Crystal, Space group, Functional, Calculated band gap [eV]
AlC2CsS6, "R-3, no. 148", hybrid DFT (HSE06), 1.82